* K2Sr8Si3S5 (Fmm2): DFT-PBE volume 30.6 Å^3/atom